Task: estimate the r2SCAN+rVV10 result for the band of the rock of CH3 bonded to N (mixed with the N-C stretch of CH2 bonded to C and N; the higher in wavenumber of 2 such; 3 modes per cell) at the reacting site after the step Ge-H* + Hf(NEtMe)4 → Ge-Hf(NEtMe)3* + HNEtMe on dimerized Ge(100) slab (2×1 reconstruction, one terminal H per dimer atom) (cell covering 1.3 square nanometres) (remark: the product may have lower forms).
Answer: contrib. of named motion to band 31 %

Task: estimate the ωB97M(2)//PBE0-D3(BJ) result for the gas-phase reaction Rh(acac)3 + H2O → Rh(OH)(acac)2 + Hacac (acac: acetylacetonato) (remark: not checked against measurements).
Answer: reaction enthalpy at 298 K 175.1 kJ/mol

Q: What does r2SCAN+rVV10 give for the reaction Hf(OtBu)4 → C16H35HfO4* + H* (by C-H scission; Hf(OtBu)4 = tetrakis(tert-butoxo)hafnium) at a full inhibitor layer of butylphosphonic acid (bound by BuPO3H2 → PC4H10O3* + ½ H2; 5.4 per nm²) on bare copper(111) (cell footprint 1.48 nm²) (remark: not checked against measurements; a surface atom is drawn up, over an unknown barrier; from a constrained structure, not a true saddle)?
A: The ETS − E(separated reactants) is 3.05 eV, the activation barrier from the adsorbed state is 3.69 eV and the ETS(inhibited) − ETS(uninhibited), each at its best site is 3.40 eV.

Q: What does r2SCAN-D4//PBE0-D3(BJ) give for the gas-phase reaction ZrCl3(NHEt) → ZrCl3(NH2) + C2H4 (remark: not checked against measurements)?
A: The reaction enthalpy at 298 K is 81.1 kJ/mol.